Simulation summary

Q: What does DFT-PBEsol give for CoNiB₂ (#38) ((001) biaxial strain, ε = +3%)?
A: The longest B–X distance (X = first-shell neighbor) is 2.189 Å.